Relaxed structures from a DFT study of these cases:
- solid Cr(C10H15N)(CO)3 (C10H15N has SMILES CC(c1ccccc1)N(C)C); molecular crystal
- gaseous Cr(C10H15N)(CO)3 (C10H15N has SMILES CC(c1ccccc1)N(C)C)

They can include metastable forms, forms that only their symmetry keeps from distorting, and reference structures, such as a clean host or a free molecule. Many lattices were held, and may come from another functional.

The crystal (Cr(C10H15N)(CO)3), relaxed in rev-vdW-DF2 with the lattice free:
{"group": "P2_12_12_1", "cell": {"a": 10.582, "b": 10.786, "c": 11.384}, "sites": [["C", "4a", 0.0156, 0.365, 0.7306], ["C", "4a", 0.0443, 0.5087, 0.9401], ["C", "4a", 0.0456, 0.043, 0.6472], ["C", "4a", 0.0563, 0.5911, 0.0482], ["C", "4a", 0.0603, 0.9713, 0.7497], ["C", "4a", 0.0659, 0.6869, 0.5472], ["C", "4a", 0.089, 0.8098, 0.0968], ["C", "4a", 0.1042, 0.3307, 0.8171], ["C", "4a", 0.1203, 0.4028, 0.9205], ["C", "4a", 0.1305, 0.5323, 0.1497], ["C", "4a", 0.1507, 0.8824, 0.4546], ["C", "4a", 0.2304, 0.711, 0.96], ["C", "4a", 0.2408, 0.8148, 0.6516], ["Cr", "4a", 0.0821, 0.8475, 0.5959], ["H", "4a", 0.0005, 0.8082, 0.8479], ["H", "4a", 0.0077, 0.3095, 0.3676], ["H", "4a", 0.0407, 0.1085, 0.4197], ["H", "4a", 0.0892, 0.4421, 0.1738], ["H", "4a", 0.1068, 0.9013, 0.0568], ["H", "4a", 0.1073, 0.1222, 0.6309], ["H", "4a", 0.1254, 0.5922, 0.2279], ["H", "4a", 0.1332, 0.9962, 0.8131], ["H", "4a", 0.1554, 0.7985, 0.1715], ["H", "4a", 0.1606, 0.2467, 0.8064], ["H", "4a", 0.1877, 0.3729, 0.987], ["H", "4a", 0.1961, 0.3106, 0.5269], ["H", "4a", 0.2308, 0.5175, 0.1279], ["H", "4a", 0.2382, 0.6421, 0.8889], ["H", "4a", 0.2479, 0.1973, 0.4225], ["N", "4a", 0.1024, 0.7133, 0.0076], ["O", "4a", 0.0568, 0.5842, 0.5138], ["O", "4a", 0.1564, 0.2031, 0.1866], ["O", "4a", 0.1931, 0.9073, 0.3617]]}

A free molecule (13 C, 1 Cr, 15 H, 1 N and 3 O atoms), relaxed in rev-vdW-DF2:
33
pbc="F F F"
H -0.654 -2.235 -3.403
H -0.345 -0.492 -3.693
H -2.012 -1.125 -3.737
H -3.139 -1.678 -1.665
H -2.288 -1.487 -0.114
H -1.865 -2.843 -1.211
H 1.1 -2.475 -1.842
H 0.33 -2.733 -0.262
H 1.829 -1.772 -0.384
H 0.672 -0.05 -1.742
H -0.964 2.266 3.363
H -1.264 3.234 1.061
H -0.166 -0.092 3.618
H -0.788 1.831 -0.955
H 0.334 -1.476 1.604
O 3.365 0.144 2.863
O 2.873 1.632 -1.045
O 2.062 4.096 2.289
C 2.485 0.644 2.275
C 2.191 1.558 -0.095
C 1.688 3.047 1.926
N -1.212 -0.878 -1.819
C -1.04 -1.206 -3.226
C -2.161 -1.771 -1.169
C 0.872 -1.999 -0.877
C 0.065 -0.714 -1.1
C -0.792 1.647 2.483
C -0.963 2.193 1.179
C -0.342 0.321 2.625
C -0.685 1.409 0.046
C -0.059 -0.469 1.473
C -0.219 0.065 0.176
Cr 1.094 1.408 1.36

A free molecule (13 C, 1 Cr, 15 H, 1 N and 3 O atoms), relaxed in rev-vdW-DF2:
33
pbc="F F F"
H 2.431 -3.111 -1.186
H 3.255 -1.847 -0.216
H 3.442 -1.878 -1.99
H 1.628 -1.124 -3.399
H 0.101 -0.574 -2.668
H 0.5 -2.323 -2.707
H -0.811 -2.535 -0.721
H -0.698 -2.241 1.036
H 0.535 -3.22 0.215
H 1.416 -0.981 0.738
H -1.987 3.652 -0.285
H 0.506 3.599 0.048
H -3.247 1.503 -0.52
H 1.714 1.409 0.099
H -2.043 -0.68 -0.436
O -0.934 3.74 3.325
O -3.436 0.382 2.848
O 0.704 -0.136 3.374
C -0.962 2.828 2.593
C -2.479 0.784 2.307
C 0.037 0.477 2.629
N 1.616 -1.117 -1.308
C 2.731 -2.039 -1.164
C 0.921 -1.302 -2.575
C -0.115 -2.339 0.108
C 0.734 -1.083 -0.126
C -1.454 2.702 -0.294
C -0.043 2.669 -0.106
C -2.161 1.492 -0.424
C 0.636 1.439 -0.066
C -1.471 0.245 -0.378
C -0.073 0.205 -0.187
Cr -0.992 1.405 1.437

A free molecule (13 C, 1 Cr, 15 H, 1 N and 3 O atoms), relaxed in rev-vdW-DF2:
33
pbc="F F F"
H -3.196 -0.71 2.504
H -1.832 0.171 3.268
H -2.046 -1.576 3.561
H -1.461 -3.161 1.831
H -0.846 -2.584 0.264
H -2.586 -2.411 0.665
H -2.603 -0.488 -0.754
H -2.12 1.229 -0.743
H -3.168 0.59 0.54
H -0.875 0.917 1.378
H 3.577 -0.78 -1.995
H 3.594 -0.319 0.478
H 1.399 -0.86 -3.224
H 1.438 0.042 1.694
H -0.745 -0.469 -2.009
O 4.071 2.807 -1.394
O 0.418 2.635 -3.478
O 0.42 3.395 0.658
C 3.082 2.193 -1.271
C 0.863 2.091 -2.541
C 0.871 2.559 -0.028
N -1.23 -1.087 1.697
C -2.126 -0.782 2.802
C -1.554 -2.365 1.077
C -2.311 0.352 -0.107
C -1.078 0.032 0.747
C 2.638 -0.659 -1.455
C 2.646 -0.398 -0.055
C 1.413 -0.703 -2.145
C 1.436 -0.185 0.627
C 0.189 -0.481 -1.449
C 0.185 -0.214 -0.063
Cr 1.54 1.22 -1.079
